Crystal	Space group	System	Method	Spin population summed over all Ca atoms [electrons]	Spin population summed over all Fe atoms [electrons]	Spin population summed over all Ga atoms [electrons]	Spin population summed over all N atoms [electrons]
wurtzite GaN	P63mc	Ca on Ga's site next to Fe on Ga's site, charge -1, spin 5/2, about Cs symmetry	HSE06	0.01	4.09	0.11	0.79